Computed values

WC run on spinel CdCr2Se4 finished: maximum local spin moment = 2.901 μB